Formula; Symmetry; Case; Theory; Remark; Result
gas-phase reaction SiH2I2 + H2O2 → SiH2IOOH + HI; -; -; ωB97X-D3(BJ); -; "reacting Si-I bond length in reactant 1 2.41 Å; MBO of the reacting Si–I bond in reactant 1 1.18; atomic charge of Si in the first reactant from Hirshfeld population analysis 0.24 e; length of the reacting H–O bond in the second reactant 0.97 Å; Mayer bond index for the H-O bond that reacts in the second reactant 0.98"
the aqueous cleavage of the Ge-Ge bond of GeH2(GeH3)-GeH3 (a cluster model of germanium) by water; -; 4 further explicit waters, in pure water, direct path with no adduct; ωB97M-V/SMD//B3LYP-D4; this method missed its lab check; "electronic complexation energy (reactant complex minus separated reactants) -29.8 kJ/mol; electronic energy of the first transition state relative to the separated reactants (Ge-O forms, Ge-Ge breaks and 2 H transfers) 124.0 kJ/mol; Eel(INT, bond broken, new group on the center) − Eel(separated reactants) 116.4 kJ/mol; electronic energy change from the isolated reactants to transition state 2 (hydrogen transfer) 118.9 kJ/mol; product complex (PC) electronic energy relative to infinitely separated reactants -2.3 kJ/mol"
amorphous phase of In-Ga-Zn-O with 2:1:3 cation stoichiometry; -; "O atom (of a hydroxyl; neighbours Zn at 2.05 Å (which has 4 O), Zn at 2.13 Å (4 O), In at 2.29 Å (6 O); H at 0.967 Å; 0.97 Å from the defect) at interstitial H (charge -1; as a hydroxyl; nearest metals Zn at 2.5 Å, Zn at 2.6 Å, In at 2.8 Å, Ga at 3.0 Å and In at 3.2 Å)"; r²SCAN; "such values missed their lab check; a learned potential made the glass; it may ionize in a larger cell; metals trap two of the electrons, and in HSE06 such forms are almost never as stable as charge +1; includes a lasting rearrangement of the glass"; "¹⁷O C_Q -6.64 MHz; electric field gradient asymmetry parameter 0.26"
an extra N atom in amorphous Ta50Si20N30; -; mean over cells, no tunneling; r2SCAN + harmonic transition-state theory; "not checked against measurements; the glass itself settled at a site, which makes this unsure; exchange with the host's own atoms wasn't searched, and may be easier; for H in metallic glasses such barriers are mostly above the measured ones; a learned potential made the glass; may be off by several orders of magnitude"; "log10 diff. coeff. (m²/s) at 25 °C -44.7; log10 diff. coeff. (m²/s) at 100 °C -37.1; log10 diff. coeff. (m²/s) at 400 °C -23.4"
amorphous In-Ga-Zn oxide (In:Ga:Zn = 1:4:1); -; "H atom (neighbours Ga at 1.70 Å (which has 4 O), Ga at 1.75 Å (4 O); nearest O at 2.42 and 2.43 Å) at interstitial H (charge -1; as H on metal; nearest metals Ga at 1.7 Å, Ga at 1.8 Å, Ga at 2.7 Å, Ga at 2.9 Å and Zn at 3.2 Å)"; HSE06 on r2SCAN geometries; "such values missed their lab check, which had only other elements; a learned potential made the glass; usually not the lowest form at this charge"; "²H quadrupole coupling C_Q (eQV_zz/h) 0.088 MHz; electric field gradient asymmetry parameter 0.10"
amorphous In-Ga-Zn oxide (In:Ga:Zn = 1:1:4); -; In atom (bonded to 5 O at 2.06 to 2.31 Å), defect-free, quenched sample 5; HSE06 on r2SCAN geometries; "such values missed their lab check, which had only other elements; a learned potential made the glass"; quadrupole coupling constant C_Q of ¹¹⁵In -297 MHz
the aqueous cleavage of the Ti-O bond of Ti(OH)F2-OTi(OH)3 (a cluster model of TiO2) by HCl; -; 3 further explicit waters, etchant at 1 mol/L, its parts already together, a path on which the metal first binds the new group; LC-ωPBE-D3(BJ)/SMD//B3LYP-D4; "this method missed its lab check; the vibrations don't confirm a saddle; the metal has fewer neighbors than in many solids, so may react far more easily than its film; the metal may hold too few waters; ωB97M-V's barriers on metals are below measured ones; forms with a further bridge, which can be much lower, were left out"; "maximum Gibbs energy rise from the reactants or any on- or off-path minimum to a later transition state at 25 °C 45.1 kJ/mol; per-bond log10 TST rate (rate in s⁻¹) for 1 M preassociated etchant at T = 25 °C 4.9"
the reaction NiCl2* → NiCl* + Cl* on Ni/Si-terminated NiSi(111) precovered with 5.2 I per nm²; -; 1.16 nm² cell; harmonic transition-state theory on RPBE//rev-vdW-DF2; "the layer rearranges into a higher form than its reference, and a lower one may exist; it may split as it lands; the barrier may be too high, as the path starts above the reactants' lowest state; the saddle has no imaginary mode on a rigid slab; the saddle is mainly another motion than the bond's breaking"; "lg(k_fwd/s⁻¹) at 200 °C 8.5; lg(k_fwd/s⁻¹) at 300 °C 9.2; lg(k_fwd/s⁻¹) at 400 °C 9.8"
CHOH* → CH* + OH* on the Si/Ti-terminated C54-TiSi2(131) surface, indexed with a < b < c; -; -; rev-vdW-DF2; -; "C-O bond length in the transition state (breaking bond) 1.79 Å; magnitude of the imaginary vibrational wavenumber at the saddle point, slab kept rigid 469 cm^-1; net charge on the adsorbate at the saddle point (Bader partitioning) -1.40 e; ZPE correction to the forward barrier -0.06 eV"
CuCl surface with (110) orientation; -; ligand transfer Cl* + Zn(CH3)2 → CH3* + ZnCl(CH3), which hands CH3 to a top Cu atom (originally bonded to 3 Cl), 1.60 nm² slab cell; transition-state theory on rev-vdW-DF2//r2SCAN+rVV10; "r2SCAN+rVV10 missed its lab check on barriers; a lower path may exist; the products lie above the transition state; the whole slab distorted, so it may not be the real surface"; "log10 of the rate of passing over the activation barrier in s⁻¹ per available site, gas reactant at 1 Torr, 150 °C -2.0; log10 of the rate of passing over the activation barrier in s⁻¹ per available site, gas reactant at 1 Torr, 250 °C -1.4; log10 of the rate of passing over the activation barrier in s⁻¹ per available site, gas reactant at 1 Torr, 350 °C -0.9; base-10 logarithm of the forward rate constant in s⁻¹ at 150 °C, with the adsorbed state as the initial state 5.5; base-10 logarithm of the forward rate constant in s⁻¹ at 250 °C, with the adsorbed state as the initial state 7.1; base-10 logarithm of the forward rate constant in s⁻¹ at 350 °C, with the adsorbed state as the initial state 8.2"
gas-phase insertion reaction of SiHCl with GaF3 giving Ga(SiHClF)F2; -; -; PBE0-D3(BJ)//ωB97X-D3(BJ); -; ΔHr(T = 298 K) -287.4 kJ/mol
amorphous Ga-Zn oxide (Ga:Zn = 1:1); -; "Ga atom (neighbours O at 1.83, 1.89 and 1.90 Å; H at 1.62 Å; nearest metal Zn at 2.85 Å; 1.62 Å from the defect) at an O vacancy holding one H (charge +1; as H on metal; the missing O was bonded to 2 Ga and 2 Zn; nearest metals Ga at 1.8 Å, Ga at 2.1 Å, Zn at 2.4 Å, Zn at 2.4 Å and Zn at 3.5 Å)"; r²SCAN; "not checked against measurements; a learned potential made the glass; without the cell's charged background, about 0.2 eV higher per unit of positive charge; with the core hole its sign may differ"; "initial-state Ga 1s binding energy relative to the average for gallium in the defect-free film 0.40 eV; Ga 1s BE shift (initial state only, same atom, defective minus pristine) 0.29 eV"
bare cubic TaN(100), distorted; -; "C atom (bonded to 3 H and N; one of 4 alike) of intact adsorbed W(NtBu)2(NMe2)2, coverage 0.65 per nm²"; r2SCAN ΔSCF on r2SCAN+rVV10 geometries; "its lab check passed, but had no case like this; the thin slab distorts; the surface is metastable, as it has a lower form; the slab is probably too thin, so it may be 0.4 eV off; at best metastable, as a reacted form is lower; a bond of the surface opens"; C 1s binding energy (referenced to the Fermi level, calibrated to one measured line) 286.05 eV
amorphous phase of In-Ga-Zn-O with 4:1:1 cation stoichiometry; -; "In atom (bonded to 6 O; 3.70 Å from the defect) at interstitial H (charge +1; as a hydroxyl; nearest metals In at 2.4 Å, In at 2.6 Å, In at 2.7 Å, Ga at 2.8 Å and Ga at 2.8 Å)"; LAK on r2SCAN geometries; "such values missed their lab check, which had only other elements; a learned potential made the glass; includes a lasting rearrangement of the glass"; quadrupole coupling constant C_Q of ¹¹⁵In -207 MHz
gaseous GaC8ClH19N in the saturated vapor over solid Ga2(NEt2)2(tBu)2Cl2; -; molecular solid crystallizing in P-1, primitive cell containing 1 formula unit; r2SCAN-D4//rev-vdW-DF2; "the same calculation in rev-vdW-DF2 missed its lab check on differences between like compounds; melting and decomposition are ignored; this method overstates metal-organics' vapor pressures, on average over tenfold; a very soft mode may overstate the entropy and pressure"; mole fraction at T(P_vap = 1 Torr) 9.7e-05
amorphous phase of In-Ga-Zn-O with 10:1:1 cation stoichiometry; -; O atom (neighbours Ga at 1.91 Å (which has 4 O), In at 2.11 Å (5 O), In at 2.26 Å (6 O), In at 2.30 Å (6 O)), quenched structure 6, no defects; LAK ΔSCF on r2SCAN geometries; "not checked against measurements; a learned potential made the glass"; O 1s chemical shift in binding energy, referenced to the average of all O sites in the defect-free film 0.45 eV
cubic Y2O3; -; point defect Fe_Y, 6-coordinate Y site, mean Y–O bond length 2.28 Å, spin-only moments 3 μB (charge +2) and 4 μB (charge +1); r²SCAN; this method missed its lab check; "ε(2+/+) − Ev 0.50 eV; Ec − ε(2+/+) 4.17 eV"
interstitial O in a-InGaZnO4 cooled at a rate of 270 K ps⁻¹; -; at a site where it rests at charge 0 as a peroxide ion, with O bonded to Zn at 2.00 Å, In at 2.09 Å, and O bonded to In at 2.12 Å, Zn at 2.27 Å, Zn at 2.32 Å; HISS; "a learned potential made the glass; not checked against measurements, and a related check on crystals missed; a single hole may be bound too weakly; one site in one model; includes a lasting rearrangement of the glass"; effective correlation energy U -0.25 eV
amorphous phase of In-Ga-Zn-O with 1:3:2 cation stoichiometry; -; "O atom (bonded to 1 In and 2 Ga; 3.23 Å from the defect) at an O vacancy (charge +2; the missing O was bonded to 2 In and 1 Ga; nearest metals In at 2.2 Å, Ga at 2.8 Å, In at 3.0 Å, Zn at 3.2 Å and Ga at 3.3 Å)"; r²SCAN; "not checked against measurements; a learned potential made the glass; without the cell's charged background, about 0.2 eV higher per unit of positive charge; with the core hole its sign may differ"; "initial-state O 1s binding energy relative to the average for oxygen in the defect-free film -0.09 eV; O 1s BE shift (initial state only, same atom, defective minus pristine) -0.13 eV"
clean Si(100)-p(2×2) with buckled dimers; -; "band of the bend of CH bonded to two C and Hf (the 5th highest in wavenumber of 6 such; 2 modes per cell) at the reacting site after the step HfCp(NMe2)3 → Hf(C5H5)(NMe2)2* + NMe2*, 1.2 nm² per periodic cell"; rev-vdW-DF2; the product may have lower forms; intensity-weighted band center in the harmonic approximation 906 cm^-1
rhombohedral BaTiO3; No. 160; point defect Gd_Ba; r²SCAN; -; QTAIM charge of the Gd atom with the defect in the +1 charge state 2.23 e
hexagonal BN; -; Si_B-Mg_B associate, at the measured lattice, charge 0, atom: Mg with 4 N at 1.89 to 2.30 Å, part of the defect; PBEsol ΔSCF on r2SCAN geometries; "such values missed their lab check, which had only other elements; the frozen core may make Mg's shifts 10 to 20% too large"; ΔEB(Mg 2p) relative to Mg_B (q = -1) 1.42 eV
H-terminated Ge(111) (one H per surface Ge atom); -; ordered monolayer of the alkyne C12H5F17 (Ge-H* + R-C≡CH → Ge-CH=CHR*, R = 1H,1H,2H,2H-perfluorodecyl), surface density 2.41 molecules per nm², 1 in each cell; r2SCAN+rVV10 on rev-vdW-DF2 geometries; "this kind of calculation missed its lab check; such changes were mostly too negative"; work function shift relative to the uncoated surface, from the vacuum potential step in the absence of band bending 0.64 eV
AbA AbA MoSSe bilayer, upper layer Se-Mo-S and lower layer S-Mo-Se (bottom to top); -; vertical pressure Pz = 4 GPa, site labels in bottom-up order, uppercase anions; rev-vdW-DF2; "not checked against measurements; sensitive to the choice of valence shells"; "generalized stacking fault energy (enthalpy) relative to AbA BcB 195.42 meV per unit cell; interlayer distance between facing atomic planes 3.430 Å"
aqueous-phase scission of the titanium–oxygen bond in Ti(OH)3-OTi(OH)3 (a molecular model for TiO2) by HF; -; no further explicit waters, etchant at 1 mol/L, an alternative to the lowest path found, a path on which the metal first binds the new group; LC-ωPBE-D3(BJ)/SMD//B3LYP-D4; "this method missed its lab check; the metal has fewer neighbors than in many solids, so may react far more easily than its film; the metal may hold too few waters; ωB97M-V's barriers on metals are below measured ones; forms with a further bridge, which can be much lower, were left out"; overall free-energy barrier ΔG‡ (25 °C, largest climb from the reactants or any earlier minimum) 65.4 kJ/mol
alpha-Al2O3; R-3c; Y on Al's site next to Y on Al's site, charge -1, spin 1/2, about C1 symmetry, nucleus: Y with 7 O at 2.09 to 3.02 Å, part of the defect, 3.25 Å from the atom with the most spin; PBEsol on HSE06 geometries; "hardly checked against measurements for such a metal; the orbital term is left out, and may be large; the isotropic part lacks core polarization"; "A_iso(⁸⁹Y) -33.9 MHz; ⁸⁹Y dipolar hyperfine coupling constant T (A∥ = A_iso + 2T) -2.97 MHz"
aqueous-phase scission of the aluminum–oxygen bond in AlCl2(H2O)-OAl(OH)2(H2O) (a molecular model for Al2O3) by HF; -; 3 additional explicit waters, etchant concentration 1 mol/L, via initial coordination of the entering group to the metal; ωB97M-V/C-PCM//B3LYP-D4; "this method missed its lab check; the change with temperature is unreliable; the metal has fewer neighbors than in many solids, so may react far more easily than its film; the metal may hold too few waters; ωB97M-V's barriers on metals are below measured ones; forms with a further bridge, which can be much lower, were left out"; log10 of the pseudo-first-order Eyring rate constant per bond in s⁻¹ at 80 °C and 1 mol/L etchant 4.7
AlN(10-10) with all top-layer Al and N atoms singly terminated by OH and H, respectively; -; "etch step *Al + *NH2 + HBr(g) → *Al-Br + NH3(g) (HBr turning NH2 into NH3; once the site has reacted with 1 HBr), A_cell = 0.93 nm²"; RPBE//r2SCAN+rVV10; "not checked against measurements; the surface is metastable, as it has a lower form"; energy of reaction for infinitely separated reactants and products 0.48 eV
monoclinic HfO2; No. 14; Zr_Hf-W_Hf associate, charge 0, spin 1, about C1 symmetry, nucleus: Zr with 7 O at 2.04 to 2.27 Å, part of the defect, 3.91 Å from the atom with the most spin; HSE; "hardly checked against measurements for such a metal; the isotropic part is numerically unsure by about 3 MHz; the isotropic part lacks core polarization"; "A(⁹¹Zr) principal value (smallest in magnitude) 0.35 MHz; zirconium-91 principal hyperfine coupling (intermediate in magnitude) 0.56 MHz; largest-magnitude principal value of the ⁹¹Zr hyperfine tensor 1.34 MHz"
Ni; No. 225; -; GGA-PBEsol; not checked against measurements; bulk Sharvin conductance per unit area in the [110] direction at room temperature 1.90 ×10¹⁵ S/m²
amorphous GeSe; -; reaction Ge-Ge + CH3OH → Ge-OCH3 + H-Ge of one molecule with one Ge-Ge bond, at one 2.47 Å bond picked as typical, with the attacked Ge bonded to 2 Se and 2 Ge, and the leaving Ge to 2 Se and 2 Ge at angles of 91°, 102° and 151° to the bond; rev-vdW-DF2 on r2SCAN+rVV10 geometries; "not checked against measurements; a learned potential made the glass"; pre-reactive complex energy relative to the separated reactants (free molecule and empty glass) -0.71 eV
polar orthorhombic (Pca21) ZrO2 with Ba on 3.12% of the cation sites and Mo on 3.12% of the cation sites; -; stress-free, one quasi-random Zr30BaMoO64 cell; LDA; not checked against measurements; "lattice parameter a 5.231 Å; unit-cell dimension along the b axis 5.040 Å; c-axis lattice parameter 5.056 Å"